Simulation summary

According to r²SCAN, Zr₂WTi₂C₅ in R3̄m (under 8 GPa) has an average volume per atom of 11.0 Å3/atom.
According to PET-OMat-S (machine-learned potential), Fe₅Al₆ in Immm has an arithmetic mean of the Voigt and Reuss shear moduli of 69.72 GPa, a polycrystalline Young's modulus (Hill) of 179.1 GPa, a Hill-averaged Poisson ratio of 0.284, a polycrystalline longitudinal sound velocity of 6.702 km s⁻¹, a polycrystalline transverse sound velocity of 3.679 km s⁻¹ and a Debye temperature ΘD from the average sound velocity of 520.3 K.
According to LDA, YCuZnGa2 in I4mm has a density of electronic states g(E) within roughly 0.2 eV on either side of the Fermi level of 0.388 states/eV per atom.
At the r²SCAN level, Hf₆ZnAl₅ in Cmmm shows a ΔHf of -0.35 eV/atom.
At the MACE-MPA-0 (machine-learned potential) level, La₂Mo₄O₁₅ in P2₁/c shows an average volume per atom of 15.4 Å3/atom.
According to HSE06, Y₃NbO₇ in Cmcm (remark: doubtful) has an effective mass of electrons of 1.66 mₑ.
According to HSE06+D3(BJ), Ca2CrO3I in P4/nmm has a largest on-site spin moment of 2.500 Bohr magnetons.
According to HSE06, cubic PbHfO₃ has a cell length a of 4.115 Å, a calculated density of 10.34 g/cm^3 and a mean nearest-neighbour (NN) spacing of 2.228 Å.
At the MACE-MPA-0+D3(BJ) (machine-learned potential) level, LuAlH₆ in R3̄m (under 8 GPa) shows an average volume per atom of 7.1 Å3/atom.
At the PBEsol level, Mg₃Hg₂Se₅ in I4̄m2 (+0.75% (001) biaxial strain) shows a theoretical minimum direct energy gap of 0.576 eV.
At the PBEsol level, La4Al3InO12 in P-1 (remark: doubtful) shows an effective mass of electrons of 2.09 mₑ.
At the PBEsol level, rock-salt CaO in Fm-3m (-2.4% uniaxial strain along [110]) shows a strain energy per atom of 4.936 meV/atom and an applied uniaxial stress (σ > 0 for tension) of -4.857 GPa.